Calculated properties

Ag₂AuMg₃ (P3̄m1, trigonal), V_Ag× defect (site 1 of 3), 36-atom supercell
functional: r2SCAN
mean outward shift of the defect site's first shell of neighbours: -0.084 Å
largest shift of a host atom: 0.086 Å

MnSb₄Se₇ (C2/m, monoclinic), V_Sb× defect (6-fold site), relative to the pure elements, supercell of 36 atoms
functional: HSE06
remark: not the ground state; doubtful: it includes the strain energy of another functional's geometry
formation energy: 2.91 eV

Ga₄N₂PAs (Amm2, orthorhombic), Si_As defect, site fraction 1/6
functional: LDA
calculated gap between filled and empty levels: 0.000 eV

Zn₂Ir₂B (P4/mbm, tetragonal), V_Zn× defect, relative to the pure elements, supercell of 40 atoms
functional: HSE06
remark: doubtful: it includes the strain energy of another functional's geometry
formation energy: 1.47 eV

Al₂Au₈Mg (P1̄, triclinic), Mg_Al× defect, relative to the pure elements, supercell of 33 atoms
functional: BEEF-vdW
remark: doubtful: it includes the strain energy of another functional's geometry
formation energy: -0.02 eV

SnAg₅Au₆, (010) slab, thickness ≈ 9 Å, indexed as {11-20} in the underlying hexagonal cell, Pd substituted for the outermost Ag
functional: rMS-RPBEl
remark: doubtful
density of states within about 0.2 eV of the Fermi level: 0.363 states/eV per atom

PbSnSSe (Pm), sheet, 1 layer
functional: HISS
remark: doubtful
electron affinity: 3.98 eV

Sn₄Ir₄Sr₃ (I4̄2m, tetragonal), Sn_Ir× defect, relative to the pure elements, supercell of 33 atoms
functional: PBEsol
formation energy: 0.98 eV

beta-selenious anhydride, H_O defect (site 3 of 3), site fraction 1/16
functional: r²SCAN+D3(BJ)
lattice constant a: 5.096 Å
lattice constant b: 4.506 Å
lattice constant c: 7.470 Å
mean distance from the doped site to its 2 nearest neighbours: 1.814 Å
change in volume per atom: 0.864 %

Fe₂K₂Rb₄O₅ (Cm, monoclinic), Ba_K defect, site fraction 1/4
functional: HSE06
remark: doubtful
net spin moment of the cell: 0.257 μB
largest spin moment on one atom: 3.547 μB

MoTaS₂Se₂ (Pmc2₁, orthorhombic), Se_S× defect (next to 1 Mo and 2 Ta), relative to the pure elements, supercell of 24 atoms
functional: PET-MAD-S 1.6 (machine-learned potential)
remark: doubtful: it includes the strain energy of another functional's geometry
formation energy: 0.55 eV

BaCrS2 (P4/nmm), (100) surface, 4.5 Å film
functional: PBEsol
work function: 3.35 eV